Computed values

wurtzite AlAs in P63mc, (10-10) surface, 7.0 Å film
functional: HSE06@PBE
computed band gap: 2.36 eV
experiment: bulk AlAs (F-43m): band gap 2.16 eV (approximate)

BiSbTe3 in R3m, sheet, 2 layers
functional: HSE06@PBE
remark: doubtful
IP: 4.92 eV

byströmite (MgSb$_2$O$_6$), (100) face, 7.0 Å thick layer
functional: DFT (PBE)
remark: doubtful: it includes the strain energy of another functional's geometry
surface energy per unit area: 1.12 J/m^2

CuPt-ordered Ga$_{0.5}$Al$_{0.5}$As
functional: WC
computed width of the largest electronic gap close to E$_F$: 1.048 eV
computed energy gap between occupied and unoccupied states: 1.048 eV